Calculated properties

Task: estimate the PBEsol result for tetragonal CoNi3Cu2 in P4mm.
Answer: computed bandgap energy 0.0 eV

Q: What does HSE06+D3 give for a sheet of Na2HfI6 in R-3 (1 layer)?
A: The average nearest-neighbour interatomic distance is 2.926 Å, the thickness t measured between outermost atomic centres is 3.382 Å and the a-axis length is 7.693 Å.

Q: What does SCAN give for tetragonal Ag2BiSbF8 in I4/mmm (remark: doubtful: it includes the strain energy of another functional's geometry)?
A: The enthalpy of formation is -1.9 eV atom⁻¹.

Q: What does r2SCAN give for a substitutional As impurity at the O site (AsO) in rhombohedral MgLa2GeO6 in R-3 (site fraction 1/18)?
A: The computed width of the largest electronic gap close to E_F is 1.627 eV and the computed energy gap between occupied and unoccupied states is 0.000 eV.

Q: What does PBEsol give for tetragonal SrRhGa in P4/nmm?
A: The density of states within about 0.2 eV of the Fermi energy is 0.317 states/eV per atom.

Task: estimate the HSE06 result for tetragonal NiZnAl4 in I41/amd (remark: doubtful: it includes the strain energy of another functional's geometry).
Answer: enthalpy of formation -0.3 eV atom⁻¹

Q: What does HSEsol give for rhombohedral Sc4RuInGa2 in R-3m?
A: The density of states within about 0.4 eV of the Fermi energy is 0.295 states/eV per atom.

Task: estimate the HSE06 result for orthorhombic Sn2SiGe3 in Pmm2.
Answer: density of states within about 0.4 eV of the Fermi energy 0.040 states/eV per atom